Calculated properties

| Crystal | Space group | Case | Functional | Remark | Result |
|---|---|---|---|---|---|
| TiFeIrGa | F-43m, cubic | Pd_{Ir} defect, 1 in 8 | DFT (r2SCAN) | doubtful | theoretical electronic gap between occupied and empty levels 0.000 eV |
| ordered ZrMoSi0.25Ge0.75 | Pm, monoclinic | - | DFT (PBEsol) | - | incompressibility 185 GPa |
| Au2Sb(0001) surface | P63/mmc, hexagonal | 4.3 Å film | rVV10 | doubtful: it includes the strain energy of another functional's geometry | surface energy 1.16 J m-2 |
| RhCoCu2Al6 | P3m1, trigonal | Ge_{Al} defect (next to 6 Al, 1 Co, 1 Cu and 3 Rh), 1 in 18 | SevenNet-0 (machine-learned potential) | - | substitutional energy 0.62 eV |
| Nb2MoRu | Fm-3m, cubic | v_{Ru} (q = 0) defect, 32-atom cell, from the pure elements | DFT (PBEsol) | - | ΔEf 3.00 eV |
| Gd2Si2O7 | C2/m, monoclinic | Sb_{Si} defect, 1 in 6 | PET-OMat-S+D3(BJ) (machine-learned potential) | - | substitutional energy 6.39 eV |
| Pd4Cu3Ga2 | P-3m1 | - | DFT (PBEsol) | - | incompressibility 179 GPa |
| Y3Ru2Au | P4/mmm | (110) surface, 7.2 Å film | DFT-LDA | doubtful: it includes the strain energy of another functional's geometry | surface energy 1.80 J m-2 |
| K2MgGeS4 | I-42m, tetragonal | - | DFT (PBEsol) | - | Hill shear modulus 16.15 GPa; Hill Young's modulus EH 40.85 GPa; elastic stiffness coefficient c11 52.86 GPa; elastic stiffness coefficient c12 12.35 GPa; elastic stiffness coefficient c13 10.79 GPa |
| ScHfN2 | P4/mmm, tetragonal | Bi_{Hf} defect, 1 in 8 | r²SCAN+SOC | - | DOS within ~0.4 eV of EF 0.210 states/eV per atom |
| ordered Ga0.5Al0.5Cl2 | P21/c, monoclinic | O_{Cl} defect (site 2 of 4), 1 in 16 | rVV10 | doubtful: the result may have an error that comes from the set-up or the analysis | maximum site-projected spin moment 0.196 μB |
| PtPdSi2 | P21/m | neutral Pt vacancy, 32-atom cell | DFT (PBEsol) | - | DOS within ~0.4 eV of EF 0.264 states/eV per atom |
| YHfIr2 | P4/mmm, tetragonal | Nb_{Hf} defect, 1 in 8 | vdW-DF | - | DOS within ~0.4 eV of EF 0.693 states/eV per atom |
| MgY2Sn9 | P4/mmm, tetragonal | Lu_{Y} defect, 1 in 4 | hybrid DFT (HSE06) | - | DOS within ~0.4 eV of EF 0.404 states/eV per atom |
| Fe7B3 | P63mc, hexagonal | v_{Fe} (q = 0) defect (site 1 of 3), 40-atom cell, Fe-rich | DFT (r2SCAN) | - | ΔEf 2.85 eV |
| YCoRuGe2 | I-4m2, tetragonal | - | DFT (r2SCAN) | - | DOS within ~0.2 eV of EF 0.405 states/eV per atom |